* Zn₃Cd₂HgS₆ (Pm): MS2 energy relative to the composition-weighted average of Cd₅HgS₆ and Zn₅HgS₆ in their Pm forms 7.776 meV/atom